Mg2Zn3SSe4 in R3m was studied in PET-OMat-S (machine-learned potential), where its shear modulus (Hill average) equals 21.76 GPa, its Young's modulus (Hill average) equals 57.30 GPa, its elastic constant C11 equals 86.14 GPa, its elastic constant C12 equals 36.17 GPa, its elastic constant C13 equals 31.16 GPa and its elastic constant C33 equals 99.20 GPa.
A 2D sheet of HfTiSnS6 in Cm (N = 2 layers) was studied in HISS, where its theoretical smallest direct gap equals 2.151 eV and its hole mass (harmonic mean over directions) equals 0.398 m_e.
Within HSE06 hybrid DFT, the (110) surface of LiSb3O4Cl2 in Amm2 (5.6 Å film) (remark: doubtful: the cell's symmetry or starting geometry may have kept it from a lower structure) is found to have an electron affinity of 2.68 eV.
A neutral Se vacancy defect (site 3 of 4) in WTiMo2Se8 in Imm2 (24-atom simulation cell) was studied in optB88-vdW, where its density of states within about 0.4 eV of the Fermi level equals 0.415 states/eV per atom.
Within DFT (PBEsol), a neutral Ba vacancy defect (site 2 of 2) in Ba3ZrCr2O9 in P-3m1 (30-atom host supercell, chemical potentials taken from the elemental phases) is found to have a formation energy of 6.57 eV.
A N atom occupying a S lattice site (site 2 of 3) in gamma-lithium thiophosphate (1-in-16 replacement) was studied in r2SCAN meta-GGA, where its substitution energy equals 2.29 eV.
Within optB86b-vdW, the neutral Ga self-interstitial in InGa3Al2P6 in C222 (24-atom simulation cell) is found to have a theoretical gap between filled and empty levels of 0.000 eV.
A 2D sheet of PbMn2Br6 in C2/m (number of layers: 1) was studied in HSE06+D3(BJ) (remark: doubtful), where its hole mass (harmonic mean over directions) equals 2.117 m_e.
Ti2V10CrMo3 in Pmmm was studied in DFT-LDA, where its density of states within about 0.4 eV of the Fermi level equals 1.437 states/eV per atom.
Within HSE06 hybrid DFT, a neutral Au vacancy defect (12-fold site) in PtAu3In2 in C2/m (36-atom simulation cell) is found to have a density of states within about 0.4 eV of the Fermi level of 0.279 states/eV per atom.
Within r2SCAN meta-GGA, a (0 1 0) slab of VGaO3 in Cmcm (6.0 Å thick film) (remark: not the ground state) is found to have a largest spin moment on one atom of 1.613 μB.
Within r²SCAN+rVV10, CrIr5 in P4/mmm is found to have a volume of 13.6 Å³/atom.
Pt substituting for Ga in Sc2AgGa in Fm-3m (1 in 8) was studied in HSE06 hybrid DFT, where its substitution energy equals -1.51 eV.
YAg2Al2 in Fmmm was studied in PET-OMat-S (machine-learned potential) (remark: doubtful: it relaxed to a cell whose proportions differ from the given one's by over 8%), where its volume equals 20.3 Å³/atom.
A Ga atom occupying a Zn lattice site in CaAu2AgZn2 in P-3m1 (1-in-12 replacement) was studied in r²SCAN+D3(BJ)-ATM, where its density of states within about 0.4 eV of the Fermi level equals 0.341 states/eV per atom.
GdCo9Si2 in I4_1/amd was studied in GAM, where its density of states within about 0.4 eV of the Fermi level equals 1.176 states/eV per atom, its spin polarisation near the Fermi level equals -60.91 % and its largest spin moment on one atom equals 6.611 μB.